Compound	Symmetry	System	Theory	Remark	Result
amorphous ZnSnO3	-	reaction Sn-O + HF → Sn-F + H-O of one molecule with one Sn-O bond, at one 2.05 Å bond picked for a low transition state, with the attacked Sn bonded to 6 O, and the leaving O to 3 Sn at angles of 109° and 144° to the bond	transition-state theory on r2SCAN+rVV10	not checked against measurements; a learned potential made the glass; may be several orders of magnitude too high; the search is unsure in glasses with a metal; rough, as the saddle's unstable mode wasn't resolved; the attacked bond doesn't fully break; the energy may include a settling of the glass; no tunnelling or back reaction	log10(r/s⁻¹) for the per-bond rate r at 25 °C and an equilibrium gas pressure of 1 bar 7.3
hydroxylated bixbyite In2O3(111), with 3.4 bridging OH per nm²	-	reaction O-GaEt2* + H2O → O-GaEt(OH)* + C2H6 (co-reactant's ligand exchange; following O-H* + GaEt3 → O-GaEt2* + C2H6; the grafted Ga is bonded to one O and one OH of the surface), 1.78 nm² cell	rev-vdW-DF2//r2SCAN+rVV10	not checked against measurements	adsorption energy prior to reaction, negative for binding -0.96 eV; reaction energy from separated reactants to separated products -0.77 eV; reaction energy from separated reactants to separated products, best site found -1.17 eV; energy change from separated reactants to products still adsorbed on the surface -1.01 eV; desorption energy of the gaseous product 0.24 eV
4H-silicon carbide	-	Ga_Si-P_C complex, in its lowest form at each charge	DFT-HSE06	not checked against measurements	lowest eigenvalue of the elastic dipole tensor in charge state 0 (positive for lattice expansion) 20.8 eV; P_2 (q = 0), elastic dipole tensor eigenvalue with P_1 ≤ P_2 ≤ P_3 (positive for expansion) 23.3 eV; largest eigenvalue of the defect force-dipole tensor at charge 0 (positive when the defect expands the lattice) 23.3 eV
a-In–Ga–Zn–O with cation ratio In:Ga:Zn = 1:3:2	-	O atom (bonded to 1 In and 2 Ga; 3.54 Å from the defect) at interstitial H (charge -1; as a hydroxyl; nearest metals Ga at 2.3 Å, Zn at 2.4 Å, Zn at 2.7 Å, In at 2.8 Å and Ga at 2.8 Å)	DFT-r2SCAN	such values missed their lab check; a learned potential made the glass; metals trap two of the electrons, and in HSE06 such forms are almost never as stable as charge +1; includes a lasting rearrangement of the glass	¹⁷O C_Q 4.44 MHz; asymmetry parameter η of the electric field gradient tensor 0.29
gas-phase dissociative electron attachment e⁻ + Zr(vinyl)(NMe2)3 → Zr(vinyl)(NMe2)2⁻ + NMe2	-	-	r2SCAN-D4//ωB97X-D3(BJ)	not checked against measurements	thermodynamic threshold (T = 0 K) 3.40 eV
AcBbA BcCaB-stacked bilayer In2S3 (α-In2Se3 structure) with the tetrahedral sides facing each other	-	under a vertical pressure of 1 GPa, sites lettered from the bottom, anions in capitals	rev-vdW-DF2	not checked against measurements; a layer's own planes slip at some shifts, so it may keep its form only by symmetry	interlayer separation measured between the facing planes of atoms 2.784 Å; Δφ (electrostatic potential in vacuum, above minus below) 13.1 mV; interlayer C-mode frequency (rigid-layer approximation) 18.5 1/cm; layer-breathing mode (LBM) frequency for rigid layers 32.1 1/cm; interlayer electrostatic potential difference (top minus bottom, averaged over each layer's atoms) 13.1 mV
HfO2(-111) (monoclinic, fluorinated, F coverage 18.3 nm⁻²)	-	surface Hf atom (bonded to 3 O, 4 F and H; 2.2 Å below the adsorbate-free surface's top heavy atom) beside intact adsorbed Si2H6, coverage 0.76 per nm²	r2SCAN on r2SCAN+rVV10 geometries	the surface is metastable, as it has a lower form	atoms-in-molecules (AIM) charge on Hf in the ground state 2.69 e
amorphous oxide of In and Zn in the atomic ratio 1:5	-	O atom (bonded to 4 Zn; 2.75 Å from the defect) at an O vacancy (charge +2; the missing O was bonded to 2 In and 2 Zn; nearest metals Zn at 2.3 Å, Zn at 2.4 Å, In at 2.4 Å, In at 2.7 Å and Zn at 2.9 Å)	DFT-r2SCAN	such values missed their lab check; a learned potential made the glass	¹⁷O C_Q 2.43 MHz; asymmetry parameter η of the electric field gradient tensor 0.86
pristine α-Al2O3(0001)	-	reaction Al(SCH3)2* + CH3SH(g) → Al(SCH3)3* + H* (on O) at a top Al atom (originally bonded to 3 O), 1.37 nm² cell	ωB97M-V//r2SCAN+rVV10	not checked against measurements	reaction energy of the ligand's uptake -2.63 eV
beta-gallium(III) oxide	C2/m	Hg_Ga center, charge 0, spin 1/2, on the Ga site with 6 O at a mean 2.00 Å, about C1 symmetry, nucleus: O with 2 Ga at 1.84 to 1.95 Å and 1 Hg at 2.14 Å, 2.14 Å from the atom with the most spin	PBEsol on HSE06 geometries	-	¹⁷O Fermi contact term -28.2 MHz; ¹⁷O dipolar hyperfine coupling T (A∥ = a_iso + 2T) -30.8 MHz; C_Q(¹⁷O) 6.33 MHz; ∫(ρ↑ − ρ↓) dV over the atom's Voronoi cell 0.193 electrons
amorphous oxide of Ga and Zn in the atomic ratio 1:2	-	O atom (bonded to 1 Ga and 3 Zn; 3.04 Å from the defect) at an O vacancy (charge 0; the missing O was bonded to 1 Ga and 3 Zn; nearest metals Zn at 1.6 Å, Zn at 1.7 Å, Ga at 1.8 Å, Zn at 2.3 Å and Zn at 3.5 Å)	DFT-r2SCAN	such values missed their lab check; a learned potential made the glass	¹⁷O C_Q 3.59 MHz; asymmetry parameter η of the electric field gradient tensor 0.40
the gas-phase ligand exchange Ga(CH3)3 + SiCl(CH3)3 → Ga(CH3)2Cl + Si(CH3)4	-	-	ωB97X-D3(BJ)	-	activation entropy at 298 K and 1 bar relative to the separated reactants on the singlet surface -188.7 J/(mol K); ΔZPVE from the separated reactants to the singlet TS 9.4 kJ/mol